ordered Ga0.5Al0.5As (Ima2) by revPBE (remark: doubtful: it includes the strain energy of another functional's geometry) => relative energy E_rel (reference: R3m ordering) 0.380 meV/atom
Al2NP (P-4m2), ordered Pm structure with 67% unlike-atom pairs by r2SCAN (remark: doubtful: it includes the strain energy of another functional's geometry) => relative energy E_rel (reference: R3m ordering) -66.18 meV/atom